DFT results

RuSi2 [No. 225] | DFT (PBEsol) | density of states within about 0.2 eV of the Fermi energy 0.746 states/eV per atom | Fermi-surface average of v_F 5.586 10⁵ m/s
MnNiS2 [No. 74] | MACE-MPA-0 (machine-learned potential) | highest Γ-point phonon frequency of the simulation cell 247.7 cm^-1 | relative energy E_rel (reference: R-3m ordering) -7.428 meV atom⁻¹
orthorhombic FeSe [Cmme], -0.75% biaxial strain in the (001) plane | rVV10 | longest Fe–X distance (X = first-shell neighbor) 2.625 Å | perpendicular strain ε_⊥ along the (001) normal 0.646 %
Nb3Sb4Ta [No. 25] | DFT-LDA | theoretical bandgap 0.00 eV
HgSe2Te2Zn3 [No. 25], +1% biaxial strain in the (001) plane | PET-OMat-S (machine-learned potential) | elastic strain energy 0.968 meV atom⁻¹ | ⟨σ_∥⟩ (tension positive) 0.547 GPa
Cd3HgS3Se [Pm], -1.5% uniaxial strain along [001] | Stillinger-Weber (force field) | elastic strain energy 1.645 meV atom⁻¹ | σ_uniaxial (tensile > 0) -1.363 GPa
LaO3Ti [No. 156], on the lattice of LaScO3 | DFT (PBEsol) | Fermi-level density of states 0.520 states/eV per atom | spin polarization near the Fermi level 95.68 %
Si4TiW2Zr [No. 6], +1.5% biaxial strain in the (001) plane | DFT (PBE) | density of states within about 0.2 eV of the Fermi energy 0.669 states/eV per atom | elastic strain energy 6.259 meV atom⁻¹ | ⟨σ_∥⟩ (tension positive) 4.370 GPa